Computed values

| formula | symmetry | functional | result |
|---|---|---|---|
| monoclinic CdGa₂Te₂Se₂ | C2, #5 | r2SCAN+rVV10 | number of 4d electrons per cadmium atom in filled states 10; band center ε_4d − E_VBM of occupied Cd states -8.32 eV; number of 4s electrons per gallium atom in filled states 1.1; band center ε_4s − E_VBM of occupied Ga states -7.02 eV; number of 4p electrons per gallium atom in filled states 1.8; number of 5s electrons per tellurium atom in filled states 1.7 |
| orthorhombic barium iron indium oxide (Ba₂FeInO₅) | Cmc2₁, #36 | HSE06 | calculated lowest direct bandgap 3.90 eV |
| monoclinic Sc₅SbSe₅ | C2/m, #12 | r2SCAN | real dielectric function ε1(633 nm) 7.0; imaginary part of the dielectric constant at a wavelength of 633 nm 3.5 |
| Mo2Mn3Co | R-3m | r2SCAN | stiffness matrix element C11 300 GPa; stiffness matrix element C12 62.4 GPa; stiffness matrix element C13 105 GPa; stiffness matrix element C33 400 GPa; stiffness matrix element C44 122 GPa; stiffness matrix element C14 9.4 GPa |